First-principles data

| crystal | symmetry | system | method | remark | result |
|---|---|---|---|---|---|
| monoclinic ordered W₀.₇₅Mo₀.₂₅S₁.₂₅Te₀.₇₅ | Pm, No. 6 | neutral S vacancy (site 5 of 5), 24 atoms per supercell | r2SCAN+rVV10 | - | average outward relaxation of the first-neighbor shell around the defect -0.017 Å; maximum change in position of a host atom 0.064 Å |
| orthorhombic Ni₈InSn₂ (001) | Immm, No. 71 | 10.9 Å thick film | LDA | - | WF 4.92 eV |
| monoclinic BaTi₂AlO₆ | Cm, No. 8 | neutral Ti vacancy (6-fold site), 30-atom host supercell, chemical potentials taken from the elemental phases | r2SCAN+rVV10 | doubtful: it includes the strain energy of another functional's geometry | defect formation enthalpy ΔHf 5.15 eV |
| monoclinic La₃Pd₃Ag₃Al₅Ga | P2, No. 3 | well-separated dopants | PET-OMat-S (machine-learned potential) | - | defect–defect interaction energy (negative if attractive) -0.077 eV |
| cubic CrFeSi | F4̄3m, No. 216 | - | r²SCAN | - | V/N 12.5 Å³/atom |
| Sc₃Ir₂In₃ | - | (101̄0) surface slab, roughly 13 angstroms thick, using the ordered phase's crystallographic axes | HSE06 | - | calculated bandgap energy 0.00 eV |
| Mg6SSe5 | C2/m | (010) surface, 17.2 Å film | optB86b-vdW | doubtful: it includes the strain energy of another functional's geometry | surface energy σ 0.91 J m⁻² |
| tetragonal Rh₅Zn (101) | P4/mmm, No. 123 | 10.5 Å thick film | HSE06 | - | calculated bandgap energy 0.00 eV |
| Rb4BeP2 | - | (11-20) film, about 9 Å thick (on the ordered crystal's own axes) | PBEsol+D3(BJ) | - | EA 2.22 eV |
| tetragonal HfRhPtIn (100) | I4̄m2, No. 119 | 4.2 Å thick film | r2SCAN+SOC | doubtful: it includes the strain energy of another functional's geometry | surface energy σ 1.66 J m⁻² |
| tetragonal CaNi₂In₂ | I4/mmm, No. 139 | neutral Ca-on-Ni antisite, 25-atom host supercell, chemical potentials taken from the elemental phases | PET-OMat-S (machine-learned potential) | doubtful: the cell, or its vacuum, may be too small for this result | defect formation enthalpy ΔHf 0.97 eV |
| orthorhombic Rh₆CuAl₅ (010) | Cmmm, No. 65 | 12.6 Å thick film | PBEsol | - | surface energy σ 2.34 J m⁻² |